With HSEsol+SOC, we obtain for ZnP2 (zinc diphosphide) (space group Pna2_1) an elastic Debye temperature of 445.8 K. In the lab, ZnP2 (α, P41212) shows a Debye temperature of 465 K.

Calculations on ZrMoS4 (space group Pmmn) with r2SCAN+rVV10 (remark: without LO-TO splitting) yield a highest zone-center phonon of 393 cm-1.

Calculations on ordered Hf0.5Ti0.5Ru (space group Fm-3m) (+2.4% biaxial strain in the (001) plane, other dimensions held) with SevenNet-0 (machine-learned potential) yield a lowest optical phonon at the zone centre (negative if imaginary) of 66.76 cm⁻¹.

With HSEsol, we obtain for BNbO4 (space group I-4) a theoretical band gap of 6.2 eV.

Calculations on Ag2ZrCl6 (space group R-3) (+1% biaxial strain in the (0001) plane) with HSE06+D3(BJ) (remark: without LO-TO splitting) yield a highest zone-center phonon of 332 cm-1.

With HSE06, we obtain for LaPtAs (space group P6_3/mmc) a theoretical band gap of 0.0 eV.

Calculations on Al4P3As (space group P-4m2) (+1.6% uniaxial strain along [100], other dimensions held) with MN12-SX yield a theoretical smallest direct gap of 2.185 eV.

Calculations on Sn2Pb3SeTe4 (space group R3m) with B3LYP yield a theoretical band gap of 1.2 eV.

With r2SCAN+rVV10, we obtain for Hf6N2O (space group P-31m) (at 7.5 GPa) a density of states within about 0.2 eV of the Fermi level of 0.620 states/eV per atom.

Calculations on FePd2Cu (space group P4/mmm) with PET-OMat-S (machine-learned potential) yield a lowest optical phonon at the zone centre (negative if imaginary) of 102.8 cm⁻¹.

Calculations on NbMnFe (space group Imma) with revTPSS yield a density of states within about 0.2 eV of the Fermi level of 1.273 states/eV per atom.

With PBEsol, we obtain for MgCdZnSe3 (space group Imm2) a volume of 25 Å³/atom.

Calculations on Sc2Zr2Ag (space group I4/mmm) with rev-vdW-DF2 yield a density of states within about 0.2 eV of the Fermi level of 1.336 states/eV per atom.

With SevenNet-0 (machine-learned potential), we obtain for HfNbNi (space group P4/nmm) a volume of 17 Å³/atom.

Calculations on chalcopyrite ZnSnN2 (space group I-42d) with GW (G0W0@r2SCAN) yield a theoretical smallest direct gap of 0.946 eV.

Calculations on Mg6GeO8 (space group Fm-3m) with LDA+U yield a volume of 10 Å³/atom.

With r2SCAN, we obtain for Ba2AuIn3 (space group Cm) a lattice constant a of 11.91 Å, a lattice constant b of 5.066 Å, a lattice constant c of 8.384 Å, a density of 7.253 g/cm³, a mean distance to the nearest neighbour of 3.127 Å and a β of the conventional cell of 132.4 °.

Calculations on Zr3C (space group Immm) with LDA yield a density of states within about 0.2 eV of the Fermi level of 0.884 states/eV per atom and a mean Fermi velocity of 2.892 10⁵ m/s.

Calculations on KGeP (space group R3m) with PBEsol on HSE06 bands with spin–orbit coupling yield an electron mobility at 300 K (mean over directions) of 173.5 cm²/(V s), an electron mobility at 300 K (in the basal plane) of 218.4 cm²/(V s), an electron mobility at 300 K (along c) of 83.56 cm²/(V s), a hole mobility at 300 K (mean over directions) of 70.02 cm²/(V s), a hole mobility at 300 K (in the basal plane) of 18.50 cm²/(V s) and a hole mobility at 300 K (along c) of 173.1 cm²/(V s).

Calculations on KNaCa2I2Br4 (space group Amm2) with TPSSh yield a theoretical band gap of 4.5 eV.

With PBEsol, we obtain for ordered SrSe0.2S0.6Te0.2 (space group Cm) (remark: doubtful) an electron effective mass of 0.39 m_e.

With PBEsol, we obtain for B4 magnesium selenide a volume of 26 Å³/atom.

With r2SCAN, we obtain for CaPbCdO2I2 (space group Cm) (remark: doubtful) a hole mass (harmonic mean over directions) of 1.159 m_e.

Calculations on AuF3 (gold(III) fluoride) (space group R-3m) with LDA yield a volume of 18 Å³/atom.